Calculated properties

Zr₂S₂SeTe (Cm)
functional: r2SCAN+D3(BJ)
cell volume per atom: 25.4 A^3/atom

ZnIn₂SnO₆ (R3), uniaxial [0001] strain of +2.4%
functional: r2SCAN0
theoretical minimum direct band gap: 4.044 eV

Cd₆S₅Se (Pmm2)
functional: Stillinger-Weber (force field)
bulk modulus K: 60 GPa

zinc-blende CdS (F-43m)
functional: PBEsol
theoretical energy gap: 1.01 eV
measured: band gap 2.4 eV (sphalerite)